Computed values

Ta4Mn3 in I4/mmm, tetragonal, on the lattice of Ta4Mo3 / DFT-PBEsol / mean density of states in a window of roughly ±0.2 eV centred on EF 0.298 states/eV per atom
Ir5Ag in P4/mmm / optPBE-vdW / mean density of states in a window of roughly ±0.2 eV centred on EF 0.984 states/eV per atom / Hill shear modulus 128.0 GPa / Young's modulus E in the Hill approximation 328.4 GPa / elastic modulus C11 507.1 GPa / elastic modulus C12 131.1 GPa / elastic modulus C13 167.8 GPa
La2N3 in P-3m1 / DFT-r2SCAN / mean density of states in a window of roughly ±0.2 eV centred on EF 1.403 states/eV per atom
MgFePd6 in P4/mmm, tetragonal, +2% biaxial strain in the (001) plane / DFT-r2SCAN / mean density of states in a window of roughly ±0.2 eV centred on EF 0.744 states/eV per atom / spin polarisation of the electronic states near the Fermi level -26.78 % / maximum local spin moment 3.461 μ_B
rutile VO2 in P42/mnm, +0.75% shear strain between [110] and [001] / DFT-r2SCAN / mean density of states in a window of roughly ±0.2 eV centred on EF 0.458 states/eV per atom / spin polarisation of the electronic states near the Fermi level 100 % / maximum local spin moment 1.118 μ_B / strain-induced change in total energy 0.222 meV per atom / shear component of the stress tensor 0.976 GPa
β-manganese monoboride, -0.75% biaxial strain in the (010) plane / DFT-PBEsol / mean density of states in a window of roughly ±0.2 eV centred on EF 0.645 states/eV per atom / spin polarisation of the electronic states near the Fermi level 29.90 % / maximum local spin moment 1.731 μ_B / strain-induced change in total energy 1.939 meV per atom / average in-plane normal stress (+ tensile, − compressive) -4.011 GPa
Ni3P2 in P-4m2, tetragonal, on the lattice of Rh3P2 / r²SCAN+rVV10 / mean density of states in a window of roughly ±0.2 eV centred on EF 0.725 states/eV per atom
LaGa6Al in P4/mmm, tetragonal, +1% uniaxial strain along [110] / DFT-PBEsol (remark: doubtful) / mean density of states in a window of roughly ±0.2 eV centred on EF 0.379 states/eV per atom / strain-induced change in total energy -0.313 meV per atom
Fe3Ni in Immm, orthorhombic, at 8 GPa / DFT-r2SCAN / mean density of states in a window of roughly ±0.2 eV centred on EF 0.699 states/eV per atom / avg. Fermi velocity vF 3.654 10⁵ m/s / spin polarisation of the electronic states near the Fermi level -62.39 % / maximum local spin moment 2.827 μ_B
TaNbV2Se6 in R3 / DFT-PBEsol / mean density of states in a window of roughly ±0.2 eV centred on EF 0.782 states/eV per atom / spin polarisation of the electronic states near the Fermi level 14.51 %
W8Co in I4/mmm, tetragonal, on the lattice of V8Co / DFT-r2SCAN / mean density of states in a window of roughly ±0.2 eV centred on EF 0.604 states/eV per atom / spin polarisation of the electronic states near the Fermi level 10.39 % / maximum local spin moment 1.589 μ_B
Hf3CoNi2Si3 in P3m1, trigonal, +4.5% uniaxial strain along [0001], other dimensions held / DFT-r2SCAN / mean density of states in a window of roughly ±0.2 eV centred on EF 0.613 states/eV per atom / strain-induced change in total energy 20.62 meV per atom / uniaxial stress (tension positive) 8.511 GPa
As2Te5 in C2/m, +1% biaxial strain in the (100) plane / vdW-DF2 / mean density of states in a window of roughly ±0.2 eV centred on EF 0.117 states/eV per atom
TiFeNiAl in F-43m, cubic / DFT-HSE06 (remark: doubtful) / mean density of states in a window of roughly ±0.2 eV centred on EF 0.199 states/eV per atom / spin polarisation of the electronic states near the Fermi level 99.60 % / maximum local spin moment 1.505 μ_B
YScTi2V2Ir4 in C222, -4.5% biaxial strain in the (001) plane, other dimensions held / MVS / mean density of states in a window of roughly ±0.2 eV centred on EF 0.595 states/eV per atom
Cu2RhCo4Ni in P4/mmm, tetragonal / r²SCAN+SOC / mean density of states in a window of roughly ±0.2 eV centred on EF 0.950 states/eV per atom / maximum local spin moment 1.970 μ_B / maximum absolute local orbital moment 0.082 μ_B